DFT results

At the r²SCAN level, a silicon-on-hafnium substitution (Si$_{\mathrm{Hf}}$) in baddeleyite-type HfO$_{2}$ (remark: this charge state isn't settled) shows a net atomic charge of Si from Bader analysis, defect charge state +4 of 3.31 e. According to r²SCAN, Si on O's site in alpha-Ga2O3 (R-3c) (remark: may be far off, from a poor partition) has a net atomic charge of Si from Bader analysis, defect charge state +4 of 3.32 e.